Simulation summary

According to HSE06, zirconium germanate (Cmmm, #65) has a calculated minimum direct band gap of 3.078 eV. At the r²SCAN0 level, K₂BaMo₂O₈ (R3̄m, #166) (ε_[11̄00] = -1%, uniaxial) shows a calculated minimum direct band gap of 7.202 eV.